Simulation summary

r²SCAN predicts that Eu$_2$MgH$_6$ (space group P$\bar{3}$m1, no. 164) has a bulk modulus of 52 GPa.
r2SCAN+rVV10 predicts that Br₆KRb₂Y (space group P2₁/c) has a volume of 35 Å³ per atom.
r²SCAN gives La$_2$IrO$_6$ (space group P2$_1$/c, no. 14) a volume of 14 Å³ per atom.
r²SCAN predicts that Mg$_4$AlSbTe$_4$ (space group P3m1, no. 156) has a net magnetic moment of 0.0 μB per atom.